Simulation summary

1. AuCoNbY (space group Amm2, orthorhombic), P = 6 GPa: DFT-r2SCAN mean atomic volume 17.9 Å3/atom
2. YN (space group P63/mmc): DFT-PBEsol lowest zone-center optical phonon frequency (negative if imaginary) 118.0 cm-1
3. GaInNSb (space group Pm, monoclinic): PBE+D4 average DOS within approximately ±0.2 eV of the Fermi level 0.237 states/eV per atom
4. W2C (space group Pbcn), -0.8% uniaxial strain along [001]: DFT-PBEsol first-shell C bond distance (max.) 2.112 Å, average lateral strain 0.245 %
5. B2 RuAl (space group Pm-3m), +2.4% uniaxial strain along [110]: PET-MAD-S 1.6 (machine-learned potential) energy difference ΔE with respect to the unstrained lattice 6.346 meV atom⁻¹, σ_uniaxial (tensile > 0) 6.455 GPa
6. BrGe2P, two-dimensional crystal, uniaxial ε = +2.4% along the shortest lattice translation: SCAN calculated Eg (direct) 1.256 eV
7. In2AuBi (space group F-43m): PET-OMat-S (machine-learned potential) lowest zone-center optical phonon frequency (negative if imaginary) 31.53 cm-1
8. Al4As4GaP (space group R3m, rhombohedral): GFN1-xTB (tight binding) c44 26.14 GPa, VRH Poisson's ratio 0.299, empirical-model Hv 4.579 GPa, polycrystalline longitudinal sound velocity 5.251 km/s, shear sound speed (polycrystalline) 2.811 km/s, ΘD (elastic) 333.6 K
9. Ag5CuBi2 (space group Pm): DFT-PBEsol mean atomic volume 19.1 Å3/atom
10. FeNi (space group R-3m, rhombohedral), biaxial ε∥ = -0.8%, (0001) plane: DFT-PBE (remark: doubtful) energy difference ΔE with respect to the unstrained lattice 1.733 meV atom⁻¹
11. Al2As3Ga4N3 (space group P3m1, trigonal), biaxial ε∥ = -1%, (0001) plane: DFT (LDA) mean atomic volume 15.8 Å3/atom
12. Ge2O6SnTi (space group Pmm2, orthorhombic): DFT-PBE mean atomic volume 13.9 Å3/atom